Calculations on SrCaNb2O6 (Pmn2_1) with DFT-r2SCAN yield a smallest principal plasma frequency ħω_p of 4.14 eV, a second-highest principal plasma energy divided by the highest of 0.96, a solar absorption efficiency of a flat surface of 44 %, a visible light transmittance of a film 10 nm thick of 95 %, a plasmonic quality factor −ε_1/ε_2 at 633 nm of 1.43 and an optical reflectance for 633 nm light of 53 %.

Calculations on Sr3Ag8TiNb3O13 (C2) (wavelength: 633, thickness: 10) with r2SCAN+rVV10 yield a smallest principal plasma frequency ħω_p of 0.01 eV, a second-highest principal plasma energy divided by the highest of 1, a width of the transparency window above the lowest plasmon of 0.95 eV, an optical reflectance for 633 nm light of 51 %, a plasmonic quality factor −ε_1/ε_2 at 633 nm of 0.00 and a CIELAB lightness of 62.

Calculations on ScIr2O6 (P-31m) with DFT-r2SCAN yield a smallest principal plasma frequency ħω_p of 0.46 eV, a second-highest principal plasma energy divided by the highest of 1, a solar absorption efficiency of a flat surface of 70 %, a visible light transmittance of a film 10 nm thick of 86 %, a plasmonic quality factor −ε_1/ε_2 at 633 nm of 0.00 and an optical reflectance for 633 nm light of 9 %.

With DFT-PBEsol, we obtain for K3C4S (R-3m) (wavelength: 1064, thickness: 10) a smallest principal plasma frequency ħω_p of 0.00 eV, a second-highest principal plasma energy divided by the highest of 1, a width of the transparency window above the lowest plasmon of 1.38 eV, an optical reflectance for 1064 nm light of 66 %, a plasmonic quality factor −ε_1/ε_2 at 1064 nm of 0.64 and a CIELAB lightness of 28.

With r2SCAN+rVV10, we obtain for NdHf3S6 (C2/m) a smallest principal plasma frequency ħω_p of 2.52 eV, a second-highest principal plasma energy divided by the highest of 0.97, a solar absorption efficiency of a flat surface of 58 %, a visible light transmittance of a film 10 nm thick of 71 %, a plasmonic quality factor −ε_1/ε_2 at 633 nm of 0.00 and an optical reflectance for 633 nm light of 23 %.

With DFT-r2SCAN, we obtain for In8Hf2O15 (C2/c) (wavelength: 633, thickness: 10) a smallest principal plasma frequency ħω_p of 2.49 eV, a second-highest principal plasma energy divided by the highest of 0.93, a width of the transparency window above the lowest plasmon of 0.00 eV, an optical reflectance for 633 nm light of 4 %, a plasmonic quality factor −ε_1/ε_2 at 633 nm of 0.00 and a CIELAB lightness of 28.

Calculations on Cs2K2O (Cmcm) (wavelength: 633, thickness: 10) with DFT-r2SCAN yield a smallest principal plasma frequency ħω_p of 1.12 eV, a second-highest principal plasma energy divided by the highest of 0.94, a width of the transparency window above the lowest plasmon of 0.00 eV, an optical reflectance for 633 nm light of 31 %, a plasmonic quality factor −ε_1/ε_2 at 633 nm of 0.35 and a CIELAB lightness of 53.

Calculations on MgAgSn (F-43m) with DFT-r2SCAN yield a smallest principal plasma frequency ħω_p of 6.82 eV, a second-highest principal plasma energy divided by the highest of 1, a solar absorption efficiency of a flat surface of 33 %, a visible light transmittance of a film 10 nm thick of 54 %, a plasmonic quality factor −ε_1/ε_2 at 633 nm of 0.00 and an optical reflectance for 633 nm light of 17 %.

Calculations on BaAgO2 (P4/mmm) with DFT-r2SCAN yield a smallest principal plasma frequency ħω_p of 0.40 eV, a second-highest principal plasma energy divided by the highest of 1, a solar absorption efficiency of a flat surface of 55 %, a visible light transmittance of a film 10 nm thick of 89 %, a plasmonic quality factor −ε_1/ε_2 at 633 nm of 0.00 and an optical reflectance for 633 nm light of 43 %.

With DFT-r2SCAN, we obtain for Nd3ON2 (P-3m1) a smallest principal plasma frequency ħω_p of 3.00 eV, a second-highest principal plasma energy divided by the highest of 1, a solar absorption efficiency of a flat surface of 46 %, a visible light transmittance of a film 10 nm thick of 94 %, a plasmonic quality factor −ε_1/ε_2 at 633 nm of 0.83 and an optical reflectance for 633 nm light of 37 %.

With DFT-PBEsol, we obtain for LiSc3O3N (Pm-3m) (wavelength: 633, thickness: 10) a smallest principal plasma frequency ħω_p of 4.49 eV, a second-highest principal plasma energy divided by the highest of 1, a width of the transparency window above the lowest plasmon of 1.48 eV, an optical reflectance for 633 nm light of 37 %, a plasmonic quality factor −ε_1/ε_2 at 633 nm of 0.57 and a CIELAB lightness of 46.

Calculations on SrNb3O8 (Amm2) with DFT-r2SCAN yield a smallest principal plasma frequency ħω_p of 0.58 eV, a second-highest principal plasma energy divided by the highest of 0.61, a solar absorption efficiency of a flat surface of 72 %, a visible light transmittance of a film 10 nm thick of 96 %, a plasmonic quality factor −ε_1/ε_2 at 633 nm of 0.00 and an optical reflectance for 633 nm light of 6 %.